First-principles data

With HSE, we obtain for interstitial F in amorphous Ga-Zn oxide (Ga:Zn = 1:2) (remark: a learned potential made the glass; not checked against measurements; a lower hop is often missed; one hop doesn't show how mobile it is) a standard deviation over sites of the lowest single-hop barrier (charge -1, F moves to another place) of 0.37 eV.